Compound; Space group; Case; experiment; Method; Remark; net magnetic moment μ [μB/atom]
FeSn2; I4/mcm; (1 0 1) surface, film thickness 8.1 Å; -; DFT-PBEsol; not the ground state; 0.6
FeCo2Ni2; -; (100) slab, ~11 Å thick, indexed on the ordered crystal's axes; -; DFT-PBEsol; -; 1.5
MnTiAsSb; P3m1; (11-20) surface, 5.6 Å film; -; DFT-PBEsol; -; 0.9
L21 VMn2Al; -; (1 1 0) surface, film thickness 6.2 Å; -; DFT-PBE; doubtful; 0.9
Fe3Ge; Pm-3m; (1 1 1) surface, film thickness 8.3 Å; -; DFT-PBEsol; -; 1.7
fcc Ni; -; -; saturation moment per atom = 0.61 μB (fcc, 298 K); revPBE; -; 0.6
AlVTe4; P2/m; -; -; DFT (LDA); -; 0.0
tetragonal rutile VO2; -; (1 0 0) surface, film thickness 11.5 Å; -; DFT (LDA); -; 0.3
Heusler MnNi2Sn; Fm-3m; -; saturation moment per atom = 1.01 μB (Heusler, 10 K); DFT-PBEsol; -; 1.0
CuSnO2; -; two-dimensional crystal; -; DFT-HSE06; -; 0.2
Co4AlFe3; Im-3m; -; -; DFT-PBE; -; 1.8
gamma′-Ni3Al; Pm-3m; (1 1 1) surface, film thickness 6.1 Å; -; DFT-PBEsol; -; 0.2
gamma-LiFeO2; I4_1/amd; -; -; DFT-PBE; not the ground state; 0.9
L10 MnGa; P4/mmm; (110) surface, 7.6 Å film; -; DFT (LDA); -; 1.4
Fe2CoPd; P4/mmm; (1 1 0) surface, film thickness 5.8 Å; -; DFT-PBE; -; 2.0
L12 Pt3Mn; Pm-3m; (1 1 1) surface, film thickness 4.5 Å; -; WC; -; 1.2